cubic dysprosium oxide, As_{O} / HSE06 / As–O nearest-neighbour bond length for charge +7 1.71 Å / distance of the As atom from the lattice site, charge +7 2.25 Å
antipolar orthorhombic (Pbca) HfO₂ doped with 6.25 cat.% Y, charge-compensated by oxygen vacancies on 1.56% of the O sites, on a (001) polar-phase template at -1% epitaxial strain, in its own energetically favored orientation, one Hf₃₀Y₂O₆₃ quasirandom configuration / r²SCAN+rVV10 (remark: not checked against measurements) / shortest axis of the pseudocubic unit cell 4.984 Å / intermediate-length cell edge in the pseudocubic setting 5.098 Å / long-axis lattice parameter of the pseudocubic cell 5.192 Å
β-gallium oxide, (Zr_{Ga} + Zn_{Ga}) complex, charge +1, spin 1/2, on the Ga site with 4 O at a mean 1.84 Å and the Ga site with 6 O at a mean 2.00 Å, about C1 symmetry, nucleus: Ga with 4 O at 1.83 to 1.88 Å, 3.25 Å from the atom with the most spin / r²SCAN on HSE06 geometries (remark: the isotropic part lacks core polarization; in a test radical the isotropic part was over 25% off the all-electron value) / Fermi contact term for ⁶⁹Ga -34.9 MHz / ⁶⁹Ga anisotropic hyperfine parameter b (A∥ = a + 2b) 0.71 MHz
AlN(101̄0) with one NH₂ adsorbed at each top-layer Al site and one H at each top-layer N site, surface N atom (bonded to 3 H and Al; donating an H bond to N, donating an H bond to O; 0.1 Å above the adsorbate-free surface's top heavy atom) beside reacted acetic acid (split into C2H3O2 (with no bond to the surface) and H (on N)), surface coverage 1.08 nm⁻² / r²SCAN on r²SCAN+rVV10 geometries (remark: other products may be lower) / Bader charge on N in the ground state -1.53 e / final-state Bader charge of N, including the core-hole charge -1.43 e
beta-silicon nitride, (Si_{N} + Mg_{Si}) complex, N site with 3 Si ligands, mean bond length 1.74 Å, net spin moment 1 μB when the charge is +2 and 0 μB when it is +1, metastable geometry at charge +1 / HSE06 (remark: it has rearranged away from the named sites; a lower electronic state was found; other motions may carry the capture; such barriers missed their lab check, and real ones can be far lower) / non-radiative electron-capture barrier by Marcus theory, starting from charge state +2 0.79 eV
bare, unpassivated (001) surface of the monoclinic polymorph of HfO₂, Cl atom (bonded to Hf of the surface) of reacted Cl2 (split into Cl (on Hf) and Cl (on O)), surface coverage 0.95 nm⁻² / PBEsol ΔSCF on r²SCAN+rVV10 geometries (remark: its lab check passed, but had no case like this; the surface is metastable, as it has a lower form; other products may be lower) / Cl 2p3/2 BE (vs. E_vac of the adsorbate-free surface, one-point calibration to experiment) 204.11 eV
4H-silicon carbide, Ruᵢ, total spin moment of 0 μB in the 0 charge state and 1 μB in the -1 charge state / HISS (remark: one charge is never the lowest (negative U); such values missed their lab check) / Franck–Condon energy E_FC in final charge state 0, from the ground-state geometry of initial charge state -1 0.66 eV / Huang-Rhys parameter for charge state 0, from the relaxed geometry of charge state -1 21 / ħω_eff, charge state q = 0, along the 0/-1 configuration coordinate 29 meV / Franck–Condon energy E_FC in final charge state -1, from the ground-state geometry of initial charge state 0 0.83 eV / Huang-Rhys parameter for charge state -1, from the relaxed geometry of charge state 0 21 / ħω_eff, charge state q = -1, along the 0/-1 configuration coordinate 36 meV
dissociation of MoBr₄* into MoBr₃* and Br* on the Si-terminated (112) surface of tetragonal MoSi₂ precovered with 16.9 Si/nm², A = 1.24 nm² / harmonic transition-state theory on optB88-vdW//rev-vdW-DF2 (remark: the same calculation in rev-vdW-DF2 missed its lab check on clean surfaces' barriers; the layer has a lower arrangement that the search missed; the saddle has no imaginary mode on a rigid slab; the surface itself rearranges; counts from the reactant's rearranged layer; may be too fast, as any rise to the separated fragments isn't counted) / log10 γ at 300 °C, γ = reaction probability per gas-surface collision 0.0
ZrSiO₄ with an amorphous structure, one N2 molecule, guest in the most stable position of one cell, its centre 2.71 Å from the nearest atom of the empty glass, nearest guest–host pair N–Zr at 2.51 Å / r²SCAN+rVV10 (remark: not checked against measurements; a learned potential made the glass; bonds of the glass change) / E_sol (vs. free gas, < 0 if bound) -0.25 eV / solution-energy zero-point correction ΔE_ZPE 0.06 eV
monoclinic zirconia, (Ta_{Zr} + Ga_{Zr}) complex, charge -1, spin 1/2, about C1 symmetry, nucleus: Zr with 7 O at 2.06 to 2.33 Å, 3.27 Å from the atom with the most spin / r²SCAN on HSE06 geometries (remark: hardly checked against measurements for such a metal; the isotropic part is numerically unsure by about 3 MHz; the isotropic part lacks core polarization; in a test radical the isotropic part was over 25% off the all-electron value) / isotropic ⁹¹Zr HFCC 15.1 MHz
amorphous H₁₂Si₁₀₈ (a-Si:H, 10 at.% H), reaction Si-H + HBr → Si-Br + H2 of one molecule with one Si-H bond, attack on Si at one representative 1.5 Å bond, its nearest-neighbour distances being 1.50 Å to H and 2.33, 2.35 and 2.48 Å to Si, with the outgoing H attached to 1 Si / transition-state theory on r²SCAN+rVV10 (remark: not checked against measurements; a learned potential made the glass; no tunnelling or back reaction) / log10 prefactor (s⁻¹, incl. ZPE term, 25 °C) 12.8 / common logarithm of the rate constant in s⁻¹ at T = 400 °C, given a molecule neighboring the bond 12.5 / log10 prefactor (s⁻¹, incl. ZPE term, 400 °C) 12.9 / common logarithm of the rate constant in s⁻¹ at T = 900 °C, given a molecule neighboring the bond 12.7 / log10 prefactor (s⁻¹, incl. ZPE term, 900 °C) 13.0
amorphous indium-zinc oxide (1:5 In:Zn), Zn atom (bonded to 5 O at 1.96 to 2.22 Å), defect-free, melt-quenched sample 3 / LAK on r²SCAN geometries (remark: such values missed their lab check; a learned potential made the glass) / nuclear quadrupole coupling constant C_Q of ⁶⁷Zn -23.1 MHz
uncoated rutile-phase SnO₂(110), ordered monolayer of the amine C8H19N (R-NH2 → RNH2*, R = octyl), 2.33 molecules per square nanometre, with 1 in the computational cell / optB88-vdW on rev-vdW-DF2 geometries (remark: this kind of calculation missed its lab check; sensitive to the slab's thickness; such changes were mostly too negative) / work function change upon coating (vacuum level shift, no band bending) -2.20 eV
reaction Hf(cyclo[CCHCHCHCH])(NH)Cl* → Hf(cyclo[CCHCHCHCH])(NH)* + Cl* on Hf/N-terminated HfN(100) / RPBE//rev-vdW-DF2 / forward activation barrier from the adsorbed reactant 0.90 eV
a single Co adatom on Ta(110) with Ge in a quarter of its top layer / PBEsol (remark: not checked against measurements; the adatom is metastable, as it's lower once it enters or rearranges the surface; it may sink or react before it hops; the clean slab's structure differs between functionals; the added element's arrangement is assumed) / energy barrier for the exchange mechanism with a surface atom 0.275 eV
amorphous indium-gallium oxide (3:1 In:Ga), In atom (bonded to 5 O and 1 H; to 5 O without the defect; 2.18 Å from the defect) at an O vacancy with one H 2.3 Å away (charge -1; as H on metal; the missing O was bonded to 3 In; the metals nearest to the vacant site are In at 1.3 Å, In at 2.0 Å, In at 2.5 Å, In at 3.7 Å and In at 3.8 Å) / r2SCAN (remark: such values missed their lab check, which had only other elements; a learned potential made the glass; the structure isn't a minimum in HSE06; it may ionize in a larger cell; metals trap two of the electrons, and in HSE06 such forms are almost never as stable as charge +1) / ¹¹⁵In nuclear quadrupole coupling constant (C_Q) 164 MHz / asymmetry parameter η of the electric field gradient tensor 0.28